DFT results

AcBr₂F [R3m, No. 160] / HSE06 / calculated band gap E_g 5.40 eV
CaCl₂ [Fm3̄m, No. 225] / PBE0 / calculated band gap E_g 7.04 eV [observed: CaCl2 (Pnnm): band gap = 10.5 eV (single crystal, XPS and quantum yield)]
CsBaVO₄ [P2₁2₁2₁, No. 19] / HSE06 / calculated band gap E_g 5.64 eV
Rb₄KTlCd₂Ga₂Se₈ [P2₁, No. 4] / HSE06 / calculated band gap E_g 3.07 eV
Sc2Zr8Ir9AuSb10 [Cm] / DD-r2SCANH with spin-orbit coupling / calculated band gap E_g 1.67 eV
MgCN2 [R-3m] / r2SCANh / calculated band gap E_g 5.07 eV
KTl6In7S14 [R-3] / HSE06 / calculated band gap E_g 1.51 eV
Ta4MoReN4 [P4/mmm] / r2SCAN / calculated band gap E_g 0.00 eV